[r²SCAN] famatinite (Cu₃SbS₄): thermal expansion at 300 K (a) = 11.7 ppm/K, thermal expansion at 300 K (b) = 11.7 ppm/K, thermal expansion at 300 K (c) = 11.8 ppm/K
[r2SCAN+rVV10] PdSeO₃ (C2/m, monoclinic), at T = 300 K: cubic forces at classical thermal displacements percent of harmonic = 15, four phonon percent of heat carrying phonons scattering = 18, tunnelling percent of conductivity = 5